Computed values

trigonal Cd2PdPt3Y2 (No. 156)
functional: DFT-PBEsol
remark: without LO-TO splitting
highest-frequency Γ mode without LO–TO splitting: 180 cm-1

monoclinic GeCu3O4 (No. 7)
functional: SevenNet-0 (machine-learned potential)
remark: without LO-TO splitting
highest-frequency Γ mode without LO–TO splitting: 712 cm-1

SbPOCl8 (Pnma), at 1.5 GPa
functional: HSE06+D3(BJ)
remark: without LO-TO splitting
highest-frequency Γ mode without LO–TO splitting: 1173 cm-1

tetragonal La2NP (No. 129)
functional: SevenNet-0 (machine-learned potential)
remark: without LO-TO splitting
highest-frequency Γ mode without LO–TO splitting: 463 cm-1

tetragonal Pt3Co (No. 123)
functional: EAM (force field)
remark: without LO-TO splitting
highest-frequency Γ mode without LO–TO splitting: 235 cm-1

Mg4La4Al3CdIn4 (P-43m)
functional: DFT-PBEsol
remark: without LO-TO splitting
highest-frequency Γ mode without LO–TO splitting: 213 cm-1

C5H12Cl2N4OZn (P-1), at 6 GPa
functional: PET-OMat-S+D3(BJ) (machine-learned potential)
remark: without LO-TO splitting
highest-frequency Γ mode without LO–TO splitting: 3471 cm-1

orthorhombic Al3Ru4Nb (No. 65)
functional: DFT-HSE06
remark: without LO-TO splitting
highest-frequency Γ mode without LO–TO splitting: 387 cm-1

cubic AlFeMnW (No. 216)
functional: MACE-MPA-0 (machine-learned potential)
remark: without LO-TO splitting
highest-frequency Γ mode without LO–TO splitting: 342 cm-1

tetragonal HgF (No. 139), under 1 GPa pressure
functional: rev-vdW-DF2
remark: without LO-TO splitting
highest-frequency Γ mode without LO–TO splitting: 329 cm-1

rhombohedral MnK2GeF6 (No. 148)
functional: PET-OMat-S (machine-learned potential)
remark: without LO-TO splitting
highest-frequency Γ mode without LO–TO splitting: 439 cm-1

rhombohedral CuAuF6 (No. 148)
functional: SevenNet-l3i5 (machine-learned potential)
remark: without LO-TO splitting
highest-frequency Γ mode without LO–TO splitting: 453 cm-1